Relaxed structures from a DFT study of the C vacancy at the Si core of the 30° Shockley partial in SiC (F-43m)

They can include metastable forms and reference structures, such as a clean host or a free molecule. Learned potentials proposed many of the starting structures, and made any amorphous part.

The defect in the dipole's cell (C287Si288), relaxed in r2SCAN:
575
Lattice="16.4965 -15.1155 0.7512 15.6266 15.1155 -0.6638 0 0 12.3218" pbc="T T T"
C 9.605 7.231 -0.262
Si 20.348 5.33 -0.186
C 20.324 7.214 -0.183
Si 11.401 7.856 -0.182
Si 22.092 7.855 -0.239
C 11.417 9.752 -0.161
C 16.861 2.193 -0.056
Si 13.275 2.825 -0.088
C 13.223 4.711 -0.138
C 18.577 4.706 -0.133
Si 15.005 5.337 -0.122
C 14.985 7.223 -0.132
Si 16.766 7.848 -0.132
C 16.769 9.735 -0.107
Si 13.214 10.373 -0.105
Si 18.547 10.359 -0.128
C 18.566 12.245 -0.075
Si 11.67 0.301 0.045
Si 16.949 0.307 0.036
C 13.26 12.264 -0.038
Si 15.06 12.898 -0.021
C 9.975 -0.362 0.117
C 18.835 -2.853 0.187
C 13.501 -2.836 0.169
Si 9.988 -2.252 0.229
Si 20.601 -2.228 0.21
C 22.515 -5.344 0.339
C 6.462 -5.395 0.446
Si 8.251 -4.816 0.361
Si 24.312 -4.7 0.428
C 8.272 -2.995 0.358
C 24.329 -2.803 0.423
Si 4.704 -2.235 0.544
Si 26.147 -2.182 0.677
C 4.733 -0.338 0.656
Si 3.045 0.317 0.741
C 31.671 -0.321 0.835
Si 29.912 0.317 0.884
C 3.235 2.208 0.912
C 26.298 -0.292 0.953
Si 5.056 2.818 0.976
Si 26.517 2.892 1.121
C 5.096 4.71 1.063
C 24.749 2.334 1.231
C 26.541 4.764 1.157
Si 6.902 5.315 1.198
C 7.368 -0.502 1.259
C 8.786 2.145 1.321
C 10.524 4.702 1.336
C 21.249 4.683 1.329
Si 22.997 5.371 1.262
C 22.983 7.244 1.28
Si 8.708 7.864 1.259
Si 10.566 2.81 1.389
Si 21.294 2.777 1.353
C 15.905 4.709 1.425
Si 12.313 5.335 1.386
Si 17.68 5.334 1.407
C 12.302 7.226 1.371
C 17.658 7.219 1.401
Si 19.433 7.844 1.366
Si 14.09 7.852 1.407
C 14.102 9.742 1.434
C 19.429 9.726 1.392
Si 15.889 10.369 1.445
C 14.183 2.195 1.476
C 19.524 2.183 1.451
Si 15.956 2.823 1.472
C 15.929 12.259 1.506
Si 17.717 12.893 1.492
C 23.104 -0.351 1.572
C 12.528 -0.324 1.623
C 17.844 -0.328 1.594
Si 9.001 0.269 1.573
Si 14.284 0.309 1.587
Si 19.603 0.3 1.563
Si 24.729 0.52 1.596
C 14.394 -12.903 1.681
Si 16.179 -12.274 1.665
C 16.227 -10.384 1.728
Si 18.014 -9.758 1.743
Si 16.215 -4.724 1.745
C 16.166 -2.839 1.698
Si 12.609 -2.21 1.709
Si 17.933 -2.212 1.7
Si 12.686 -9.738 1.771
C 12.687 -7.858 1.793
C 18.028 -7.869 1.769
Si 14.461 -7.233 1.765
Si 19.816 -7.245 1.809
C 19.806 -5.356 1.794
C 14.442 -5.349 1.755
Si 10.886 -4.735 1.814
C 10.854 -2.853 1.781
C 21.554 -2.84 1.793
Si 7.357 -2.304 1.838
C 23.414 -7.892 1.932
Si 9.133 -7.252 1.887
C 9.123 -5.382 1.903
Si 21.594 -4.725 1.851
Si 23.346 -2.193 1.866
C 25.221 -5.348 1.995
Si 5.574 -4.765 2.001
C 5.587 -2.893 2.033
Si 27.024 -4.732 2.126
Si 5.795 0.273 2.113
C 27.067 -2.838 2.203
Si 28.882 -2.217 2.266
C 2.185 -0.327 2.272
Si 0.437 0.314 2.32
C 29.028 -0.323 2.409
Si 27.295 0.322 2.494
C 5.988 2.152 2.507
C 27.377 2.225 2.63
Si 25.659 5.386 2.719
Si 7.816 2.743 2.785
Si 23.891 2.944 2.798
C 7.812 4.662 2.774
C 23.877 4.797 2.796
C 9.608 7.223 2.825
Si 22.094 7.864 2.835
C 22.168 2.211 2.918
C 13.22 4.708 2.944
C 18.578 4.707 2.942
Si 9.607 5.318 2.852
Si 20.349 5.33 2.884
C 14.986 7.224 2.949
C 20.327 7.217 2.888
Si 16.768 7.85 2.947
Si 11.402 7.852 2.902
C 11.419 9.748 2.925
C 11.485 2.186 2.973
C 16.86 2.194 3.023
Si 13.269 2.82 2.996
Si 18.625 2.823 2.987
Si 15.003 5.335 2.959
C 16.774 9.739 2.974
Si 13.214 10.371 2.979
Si 18.556 10.365 2.95
C 13.259 12.262 3.049
C 18.597 12.257 3.003
C 15.192 -0.322 3.135
C 20.487 -0.318 3.134
Si 11.588 0.304 3.139
Si 16.946 0.308 3.117
Si 22.223 0.323 3.058
Si 15.056 12.897 3.063
C 17.056 -12.905 3.195
Si 13.527 -12.265 3.242
Si 18.853 -12.277 3.21
Si 15.269 -2.207 3.225
C 9.793 -0.342 3.218
C 13.565 -10.376 3.296
C 18.903 -10.386 3.284
Si 20.7 -9.766 3.343
Si 15.344 -9.75 3.277
C 15.352 -7.862 3.301
Si 11.8 -7.234 3.345
Si 17.133 -7.236 3.305
C 11.784 -5.357 3.339
C 17.118 -5.349 3.294
Si 13.55 -4.723 3.296
Si 18.899 -4.723 3.315
C 13.509 -2.84 3.25
C 18.851 -2.837 3.264
Si 9.944 -2.218 3.314
Si 20.627 -2.201 3.286
C 10.03 -7.865 3.401
C 20.719 -7.869 3.363
Si 22.515 -7.245 3.444
C 22.522 -5.337 3.418
Si 8.216 -4.736 3.447
C 8.179 -2.817 3.449
C 6.454 -5.376 3.524
Si 24.321 -4.693 3.498
C 24.339 -2.771 3.461
Si 4.765 -2.243 3.62
Si 26.183 -2.19 3.745
C 4.944 -0.35 3.713
Si 3.142 0.302 3.804
C 31.657 -0.324 3.924
C 26.425 -0.319 4.038
Si 29.911 0.318 3.978
Si 24.781 0.532 3.954
C 3.258 2.197 3.986
Si 5.072 2.809 4.049
C 5.103 4.707 4.136
Si 26.541 2.907 4.204
C 26.552 4.776 4.237
C 24.785 2.35 4.316
Si 6.905 5.317 4.274
Si 22.991 5.399 4.349
Si 8.707 7.871 4.339
C 8.752 2.128 4.421
C 10.517 4.695 4.422
C 21.235 4.732 4.422
C 22.981 7.263 4.36
Si 19.433 7.845 4.444
C 19.514 2.205 4.536
Si 10.553 2.797 4.479
Si 21.267 2.851 4.453
C 15.907 4.709 4.505
Si 12.311 5.33 4.469
Si 17.681 5.335 4.486
C 12.3 7.223 4.455
C 17.658 7.219 4.48
Si 14.09 7.85 4.489
C 14.102 9.741 4.516
C 19.428 9.725 4.473
Si 15.89 10.368 4.526
C 23.207 -0.274 4.586
Si 19.588 0.32 4.648
C 14.187 2.196 4.555
Si 15.958 2.824 4.553
C 15.931 12.259 4.584
Si 17.719 12.894 4.566
Si 16.18 -12.27 4.747
C 12.537 -0.326 4.674
C 17.839 -0.319 4.677
Si 14.291 0.31 4.653
C 14.396 -12.901 4.763
C 16.228 -10.38 4.808
Si 18.015 -9.751 4.824
C 18.031 -7.861 4.849
Si 14.465 -7.228 4.847
C 14.446 -5.345 4.838
Si 16.219 -4.719 4.826
C 10.857 -2.855 4.837
C 16.172 -2.834 4.78
Si 12.611 -2.21 4.778
Si 17.941 -2.204 4.779
Si 8.93 0.263 4.825
Si 12.694 -9.731 4.853
C 12.692 -7.851 4.875
Si 9.135 -7.245 4.948
Si 19.82 -7.235 4.889
C 9.125 -5.379 4.949
C 19.815 -5.342 4.873
Si 10.889 -4.734 4.881
Si 21.605 -4.705 4.927
C 21.577 -2.809 4.864
Si 23.367 -2.139 4.907
C 23.415 -7.888 5.011
C 25.218 -5.335 5.074
Si 5.572 -4.768 5.092
C 5.575 -2.901 5.145
Si 7.336 -2.295 5.1
Si 27.023 -4.729 5.211
C 27.063 -2.837 5.292
C 2.198 -0.325 5.32
Si 28.878 -2.21 5.353
Si 0.446 0.315 5.381
Si 5.719 0.291 5.367
C 29.017 -0.316 5.507
Si 27.271 0.339 5.58
C 5.955 2.178 5.605
C 7.34 -0.488 5.681
C 27.386 2.235 5.711
Si 25.658 5.399 5.796
Si 7.797 2.76 5.876
Si 23.895 2.934 5.851
C 7.807 4.674 5.856
C 23.879 4.8 5.865
Si 9.603 5.327 5.935
C 9.603 7.239 5.909
Si 22.092 7.867 5.918
C 22.163 2.242 5.978
C 13.225 4.712 6.024
C 18.576 4.715 6.027
Si 15.007 5.337 6.04
Si 20.34 5.356 5.971
C 14.987 7.223 6.03
C 20.322 7.232 5.973
Si 16.769 7.848 6.028
Si 11.401 7.858 5.984
C 11.416 9.753 6.01
Si 18.548 10.359 6.032
Si 22.258 0.359 6.063
C 11.503 2.188 6.051
C 16.86 2.198 6.108
Si 13.276 2.826 6.075
Si 18.623 2.831 6.074
C 16.771 9.735 6.055
Si 13.213 10.373 6.061
C 18.567 12.245 6.087
C 13.258 12.264 6.132
Si 15.06 12.898 6.145
C 15.189 -0.317 6.223
C 20.511 -0.297 6.185
Si 11.671 0.302 6.208
Si 16.954 0.314 6.206
C 17.061 -12.905 6.271
Si 13.532 -12.262 6.324
Si 18.858 -12.276 6.286
C 13.505 -2.832 6.331
C 18.863 -2.827 6.34
Si 15.272 -2.202 6.306
C 9.977 -0.36 6.279
C 13.57 -10.372 6.377
C 18.906 -10.384 6.359
Si 20.703 -9.767 6.42
Si 15.348 -9.746 6.358
C 15.357 -7.858 6.382
C 20.721 -7.867 6.442
Si 11.8 -7.225 6.425
Si 17.138 -7.232 6.386
C 11.779 -5.345 6.421
C 17.125 -5.343 6.374
Si 13.55 -4.716 6.377
Si 18.906 -4.715 6.394
Si 9.989 -2.249 6.391
Si 20.638 -2.182 6.356
C 10.025 -7.844 6.481
Si 22.515 -7.239 6.523
C 22.52 -5.33 6.496
Si 8.253 -4.811 6.522
C 8.274 -2.991 6.519
C 24.324 -2.756 6.531
C 6.463 -5.386 6.605
Si 24.312 -4.674 6.574
Si 4.704 -2.235 6.705
Si 26.151 -2.171 6.818
C 4.733 -0.338 6.818
Si 3.045 0.318 6.904
C 31.676 -0.321 7.005
C 26.331 -0.284 7.074
Si 29.92 0.319 7.056
C 3.235 2.21 7.074
Si 5.057 2.821 7.137
C 5.097 4.715 7.223
Si 26.532 2.913 7.269
C 26.551 4.781 7.313
C 7.368 -0.5 7.42
C 24.761 2.387 7.359
Si 6.903 5.322 7.358
Si 22.995 5.408 7.422
C 22.984 7.27 7.441
Si 8.7 7.889 7.425
C 8.786 2.147 7.483
Si 21.273 2.877 7.516
C 10.525 4.705 7.498
C 21.236 4.751 7.497
Si 12.315 5.336 7.548
C 12.303 7.228 7.535
Si 19.435 7.848 7.531
C 23.119 -0.288 7.555
Si 24.759 0.561 7.618
C 14.186 2.197 7.639
C 19.529 2.213 7.618
Si 10.567 2.812 7.551
Si 15.958 2.826 7.637
C 15.907 4.711 7.588
Si 17.682 5.338 7.572
C 17.66 7.222 7.564
Si 14.092 7.852 7.569
C 14.102 9.743 7.597
C 19.431 9.729 7.555
Si 15.89 10.368 7.608
Si 9.001 0.271 7.734
Si 19.653 0.332 7.732
C 15.929 12.259 7.67
Si 17.717 12.893 7.655
C 14.4 -12.901 7.845
Si 16.184 -12.272 7.828
C 12.531 -0.322 7.786
C 17.885 -0.312 7.767
Si 14.288 0.312 7.752
C 16.231 -10.38 7.889
Si 18.017 -9.753 7.904
Si 12.695 -9.728 7.93
C 18.033 -7.861 7.93
Si 14.468 -7.226 7.925
C 14.451 -5.341 7.915
Si 16.225 -4.714 7.905
C 10.857 -2.848 7.942
C 16.184 -2.827 7.858
C 21.566 -2.81 7.941
Si 12.613 -2.206 7.871
Si 17.958 -2.198 7.86
C 12.694 -7.848 7.952
Si 9.138 -7.238 8.048
Si 19.82 -7.234 7.969
C 19.814 -5.341 7.953
Si 10.89 -4.729 7.975
Si 21.6 -4.702 8.005
Si 7.358 -2.302 8
Si 23.331 -2.119 7.97
C 23.413 -7.881 8.093
C 9.126 -5.372 8.065
C 25.202 -5.297 8.165
Si 5.576 -4.763 8.163
C 5.589 -2.891 8.195
Si 27.013 -4.713 8.291
Si 5.796 0.274 8.274
C 27.039 -2.82 8.37
Si 28.865 -2.21 8.432
C 2.185 -0.327 8.436
Si 0.436 0.315 8.486
C 29.005 -0.316 8.576
Si 27.26 0.334 8.651
C 5.988 2.154 8.667
C 27.373 2.231 8.784
Si 7.816 2.746 8.945
Si 23.902 2.994 8.932
C 7.812 4.666 8.934
C 23.885 4.832 8.949
Si 25.669 5.401 8.876
C 22.175 2.293 9.03
Si 9.605 5.324 9.01
C 9.604 7.235 8.982
Si 22.096 7.869 9.003
Si 22.38 0.437 9.113
C 11.485 2.186 9.133
C 13.221 4.708 9.104
C 18.58 4.713 9.11
Si 15.005 5.336 9.121
Si 20.35 5.344 9.061
C 14.988 7.224 9.11
C 20.327 7.227 9.061
Si 16.77 7.85 9.11
Si 11.4 7.86 9.061
C 16.776 9.739 9.135
C 11.413 9.758 9.085
Si 13.21 10.374 9.14
Si 18.558 10.365 9.114
C 16.866 2.198 9.187
Si 13.269 2.82 9.157
Si 18.63 2.829 9.157
C 13.249 12.266 9.211
C 18.598 12.257 9.165
Si 15.049 12.898 9.224
C 15.206 -0.317 9.297
C 20.613 -0.289 9.325
Si 11.588 0.304 9.299
Si 16.965 0.313 9.283
C 17.056 -12.905 9.359
Si 13.526 -12.263 9.402
Si 18.854 -12.276 9.373
C 18.904 -10.384 9.445
Si 15.346 -9.747 9.438
C 13.516 -2.836 9.41
C 18.875 -2.818 9.425
Si 15.279 -2.203 9.384
C 9.793 -0.341 9.379
C 13.566 -10.373 9.456
Si 20.7 -9.762 9.504
C 15.356 -7.857 9.462
C 20.72 -7.864 9.524
Si 11.806 -7.228 9.505
Si 17.137 -7.231 9.466
C 11.789 -5.351 9.5
C 17.126 -5.341 9.455
Si 13.555 -4.718 9.456
Si 18.909 -4.713 9.477
Si 9.945 -2.217 9.475
Si 20.663 -2.184 9.453
C 10.037 -7.854 9.561
Si 22.514 -7.235 9.605
C 22.513 -5.323 9.578
Si 8.218 -4.733 9.609
C 8.18 -2.815 9.611
C 6.456 -5.372 9.689
Si 24.286 -4.632 9.676
C 24.265 -2.631 9.666
Si 4.766 -2.243 9.782
Si 26.137 -2.158 9.915
C 4.945 -0.35 9.874
Si 24.675 0.574 9.932
Si 3.143 0.302 9.966
C 31.643 -0.322 10.087
Si 29.89 0.319 10.141
C 3.259 2.197 10.147
C 26.329 -0.296 10.196
Si 5.072 2.809 10.21
C 5.103 4.708 10.296
C 24.772 2.35 10.445
Si 26.532 2.901 10.356
C 26.549 4.772 10.396
Si 6.904 5.319 10.434
Si 22.996 5.387 10.517
C 22.983 7.255 10.526
Si 8.702 7.88 10.494
C 8.751 2.128 10.581
Si 10.553 2.797 10.637
Si 21.291 2.814 10.613
C 10.517 4.695 10.579
C 21.245 4.709 10.591
Si 12.31 5.331 10.628
C 12.3 7.224 10.612
C 17.658 7.219 10.644
Si 19.433 7.844 10.613
Si 14.09 7.851 10.648
C 19.428 9.725 10.639
C 14.187 2.195 10.715
C 19.529 2.196 10.699
Si 15.959 2.824 10.714
C 15.907 4.709 10.667
Si 17.682 5.335 10.652
C 14.102 9.741 10.674
Si 15.89 10.368 10.685
C 15.93 12.259 10.742
Si 17.719 12.894 10.726
C 12.537 -0.326 10.832
C 17.867 -0.319 10.836
Si 14.291 0.31 10.811
Si 19.634 0.312 10.817
C 14.386 -12.901 10.926
Si 16.174 -12.271 10.909
C 16.176 -2.833 10.939
Si 12.612 -2.211 10.937
Si 17.947 -2.204 10.94
C 16.225 -10.381 10.97
Si 18.012 -9.754 10.985
Si 12.692 -9.733 11.013
C 12.691 -7.853 11.035
C 18.028 -7.865 11.01
Si 14.465 -7.229 11.007
C 19.808 -5.351 11.037
C 14.446 -5.345 10.998
Si 10.889 -4.736 11.042
Si 16.22 -4.719 10.987
C 10.857 -2.856 10.997
C 21.547 -2.836 11.04
Si 8.929 0.262 10.986
Si 9.136 -7.249 11.11
Si 19.816 -7.241 11.051
C 9.125 -5.382 11.111
Si 21.596 -4.716 11.092
C 23.413 -7.885 11.17
C 25.207 -5.318 11.229
Si 23.298 -2.092 11.249
Si 5.572 -4.77 11.256
C 5.576 -2.902 11.308
Si 7.336 -2.296 11.261
Si 27.014 -4.717 11.369
C 27.041 -2.823 11.451
Si 28.861 -2.205 11.513
C 2.196 -0.325 11.479
Si 0.442 0.314 11.539
Si 5.719 0.29 11.527
C 28.971 -0.31 11.664
Si 27.204 0.343 11.749
C 7.34 -0.489 11.842
C 5.955 2.177 11.766
C 27.362 2.233 11.875
Si 7.797 2.759 12.036
Si 23.896 2.866 12.015
C 7.806 4.672 12.016
C 23.878 4.752 12.029
Si 25.652 5.378 11.958
C 22.201 2.084 12.106
Si 9.603 5.323 12.09
C 11.501 2.186 12.211
Si 18.627 2.821 12.233
Si 22.307 0.092 12.285
C 17.058 -12.906 12.431
Si 18.856 -12.278 12.446
C 20.494 -0.355 12.371
C 15.183 -0.32 12.376
Si 13.517 -12.267 12.486
C 13.562 -10.378 12.538
C 18.903 -10.387 12.52
Si 15.342 -9.752 12.52
C 15.351 -7.865 12.543
Si 17.131 -7.24 12.547
C 17.114 -5.355 12.536
Si 13.546 -4.721 12.537
Si 15.267 -2.206 12.464
Si 20.701 -9.771 12.581
C 10.02 -7.859 12.642
C 20.718 -7.874 12.603
Si 11.795 -7.233 12.586
C 11.775 -5.352 12.581
Si 18.892 -4.734 12.559
Si 22.512 -7.248 12.686
